First-principles data

- free-standing (100) slab of tetragonal (P42/nmc) Hf0.5Zr0.5O2 with 8 cation layers, indexed with a = 3.6 Å, b = 3.6 Å, c = 5.2 Å, alternating Hf/Zr layers, coverage of 3 H2O per 37 Å² surface cell on each side: r2SCAN on r2SCAN+rVV10 geometries (remark: not checked against measurements; it may have no barrier to the lower form; some molecules are loosely bound and turn easily; sensitive to the arrangement of H; only metastable) magnitude of the difference between its faces' vacuum levels 0.01 eV
- unsupported (110) nanosheet comprising 8 cationic layers of m-HfO2 (P21/c), 1 HF adsorbed on each surface per 38 Å² cell: PBEsol on r2SCAN+rVV10 geometries (remark: not checked against measurements; sensitive to the arrangement of H) magnitude of the difference between its faces' vacuum levels 0.00 eV
- unsupported (111) nanosheet comprising 2 cationic layers of m-ZrO2 (P21/c), 4 H2O adsorbed on each surface per 49 Å² cell: r2SCAN+rVV10 (remark: not checked against measurements; sensitive to the arrangement of H) magnitude of the difference between its faces' vacuum levels 0.02 eV, change in ionisation energy from the bare film (from the bulk band edge, mean of both faces) -0.74 eV
- freestanding anatase (I41/amd) TiO2 (112) slab with 6 cation layers, 1 O replaced by NH on each surface per 29 Å² cell: PBEsol on r2SCAN+rVV10 geometries (remark: not checked against measurements; sensitive to the arrangement of H) magnitude of the difference between its faces' vacuum levels 0.01 eV